First-principles data

| Formula | System | Method | Remark | Result |
|---|---|---|---|---|
| bare CoSi2(111), ending in a Si-Co-Si trilayer | surface Si atom (bonded to 3 Co and 3 Si, and to Si of the adsorbate; level with the adsorbate-free surface's top heavy atom; one of 2 alike) beside reacted SiH2I2 (split into SiH2 (on Co and Si) and 2 × I (on Co and Si)), coverage 0.91 per nm² | RPBE ΔSCF on r2SCAN+rVV10 geometries | its lab check passed, but had no case like this; other products may be lower | core-level Si 2p3/2 binding energy (from the Fermi level, calibrated to one measured line) 99.18 eV; core-level Si 2p3/2 binding-energy shift (relative to the substrate's own line) -0.32 eV |
| clean Si(100)-p(2×2) surface with asymmetric dimers | surface Si atom (bonded to 3 Si, and to I of the adsorbate; 0.5 Å below the adsorbate-free surface's top heavy atom) beside intact adsorbed SiI4, adsorbate coverage of 0.85 per nm² | PBEsol ΔSCF on r2SCAN+rVV10 geometries | its lab check passed, but had no case like this; at best metastable, as a reacted form is lower | core-level Si 2p3/2 binding energy (from the vacuum level of the adsorbate-free surface, calibrated to one measured line) 104.86 eV; core-level Si 2p3/2 binding-energy shift (relative to the substrate's own line) 0.52 eV |